Calculated properties

Calculations on BaLi₂GeS₄ (space group I4̄2m, no. 121) with PET-OMAD-S (machine-learned potential) yield a Hill-averaged shear modulus GH of 21.56 GPa, a Hill-averaged Young's modulus of 55.08 GPa, a ν_VRH of 0.277, a polycrystalline longitudinal sound velocity of 4.580 km s⁻¹, a transverse elastic wave velocity in the polycrystal of 2.543 km s⁻¹ and an elastic-constant Debye temperature TD of 301.3 K. Calculations on Fe₂Co₃Pt₄ intermetallic (space group C2/m, no. 12) with SevenNet-0 (machine-learned potential) yield a Hill-averaged shear modulus GH of 48.79 GPa, a Hill-averaged Young's modulus of 134.8 GPa, a ν_VRH of 0.382, a polycrystalline longitudinal sound velocity of 4.168 km s⁻¹, a transverse elastic wave velocity in the polycrystal of 1.822 km s⁻¹ and an elastic-constant Debye temperature TD of 257.8 K. Calculations on VMoNi₈ intermetallic (space group P4/m, no. 83) with SevenNet-0 (machine-learned potential) yield a Hill-averaged shear modulus GH of 58.61 GPa, a Hill-averaged Young's modulus of 160.1 GPa, a second-order elastic constant C11 of 261.4 GPa, a second-order elastic constant C12 of 163.6 GPa, a second-order elastic constant C13 of 177.9 GPa and a second-order elastic constant C33 of 231.4 GPa. With PET-MAD-S 1.6 (machine-learned potential), we obtain for RbZnBi intermetallic (space group P4/nmm, no. 129) a Hill-averaged shear modulus GH of 11.81 GPa, a Hill-averaged Young's modulus of 29.35 GPa, a second-order elastic constant C11 of 39.96 GPa, a second-order elastic constant C12 of 10.30 GPa, a second-order elastic constant C13 of 12.38 GPa and a second-order elastic constant C33 of 24.59 GPa. With DFT-PBEsol, we obtain for the lithium strontium silver phosphide LiSr₂AgP₂ (space group P6̄m2, no. 187) (on the lattice of LiBa2AgP2) a Hill-averaged shear modulus GH of 26.93 GPa, a Hill-averaged Young's modulus of 63.38 GPa, a second-order elastic constant C11 of 86.27 GPa, a second-order elastic constant C12 of 23.88 GPa and a second-order elastic constant C13 of 7.14 GPa. Calculations on Mn₅Ga₂Al intermetallic (space group I4/mmm, no. 139) with MACE-MPA-0 (machine-learned potential) (remark: not the ground state) yield a Hill-averaged shear modulus GH of 58.69 GPa, a Hill-averaged Young's modulus of 152.1 GPa, a second-order elastic constant C11 of 171.5 GPa, a second-order elastic constant C12 of 86.70 GPa, a second-order elastic constant C13 of 114.0 GPa and a second-order elastic constant C33 of 147.8 GPa. Calculations on Pd3Co5 (space group Pmm2) with MACE-MPA-0 (machine-learned potential) yield a Hill-averaged shear modulus GH of 73.26 GPa, a Hill-averaged Young's modulus of 192.8 GPa, a ν_VRH of 0.316, a polycrystalline longitudinal sound velocity of 5.227 km s⁻¹, a transverse elastic wave velocity in the polycrystal of 2.711 km s⁻¹ and an elastic-constant Debye temperature TD of 386.4 K. With rVV10, we obtain for NO₂ (space group P1̄, no. 2) (at 4.5 GPa) a Hill-averaged shear modulus GH of 11.98 GPa, a Hill-averaged Young's modulus of 32.73 GPa and a ν_VRH of 0.366. With PET-MAD-S 1.6 (machine-learned potential), we obtain for ZrTiAg₈ intermetallic (space group C2/m, no. 12) a Hill-averaged shear modulus GH of 34.87 GPa, a Hill-averaged Young's modulus of 94.34 GPa, a ν_VRH of 0.353, a polycrystalline longitudinal sound velocity of 4.034 km s⁻¹, a transverse elastic wave velocity in the polycrystal of 1.924 km s⁻¹ and an elastic-constant Debye temperature TD of 247.4 K. With rev-vdW-DF2, we obtain for CdBi2S4 (space group R-3m) a Hill-averaged shear modulus GH of 22.20 GPa, a Hill-averaged Young's modulus of 56.24 GPa, a second-order elastic constant C11 of 93.55 GPa, a second-order elastic constant C12 of 35.98 GPa and a second-order elastic constant C13 of 23.43 GPa. Calculations on Y₂FeMoCSi₂ (space group Cm, no. 8) with PET-OMat-S (machine-learned potential) yield a Hill-averaged shear modulus GH of 62.93 GPa, a Hill-averaged Young's modulus of 161.7 GPa, a ν_VRH of 0.284, a polycrystalline longitudinal sound velocity of 6.042 km s⁻¹, a transverse elastic wave velocity in the polycrystal of 3.316 km s⁻¹ and an elastic-constant Debye temperature TD of 432.4 K. With MACE-MPA-0 (machine-learned potential), we obtain for the lead zinc telluride PbZnTe₂ (space group P4/mmm, no. 123) a Hill-averaged shear modulus GH of 17.25 GPa, a Hill-averaged Young's modulus of 45.23 GPa, a second-order elastic constant C11 of 62.93 GPa, a second-order elastic constant C12 of 35.82 GPa, a second-order elastic constant C13 of 23.04 GPa and a second-order elastic constant C33 of 68.85 GPa. Calculations on the gadolinium chromium oxide Gd₂CrO₆ (space group I4̄2m, no. 121) with CHGNet 0.3.0 (machine-learned potential) yield a Hill-averaged shear modulus GH of 11.07 GPa, a Hill-averaged Young's modulus of 32.06 GPa, a second-order elastic constant C11 of 137.3 GPa, a second-order elastic constant C12 of 92.07 GPa, a second-order elastic constant C13 of 81.97 GPa and a second-order elastic constant C33 of 150.6 GPa. Calculations on Ti₅ZnCd₂ intermetallic (space group I4/mmm, no. 139) with PET-OMAD-S (machine-learned potential) yield a Hill-averaged shear modulus GH of 50.99 GPa, a Hill-averaged Young's modulus of 131.2 GPa, a second-order elastic constant C11 of 141.8 GPa, a second-order elastic constant C12 of 93.88 GPa, a second-order elastic constant C13 of 72.68 GPa and a second-order elastic constant C33 of 159.3 GPa. Calculations on ScTi5Fe4Cu2 (space group I4/mmm) with MACE-MPA-0 (machine-learned potential) yield a Hill-averaged shear modulus GH of 57.24 GPa, a Hill-averaged Young's modulus of 151.0 GPa, a second-order elastic constant C11 of 218.9 GPa, a second-order elastic constant C12 of 92.78 GPa, a second-order elastic constant C13 of 108.0 GPa and a second-order elastic constant C33 of 198.6 GPa. With PET-OMat-S (machine-learned potential), we obtain for Rh₇In intermetallic (space group Fm3̄m, no. 225) a Hill-averaged shear modulus GH of 112.5 GPa, a Hill-averaged Young's modulus of 288.4 GPa, a second-order elastic constant C11 of 321.2 GPa, a second-order elastic constant C12 of 169.6 GPa, a second-order elastic constant C44 of 146.6 GPa and a ν_VRH of 0.282.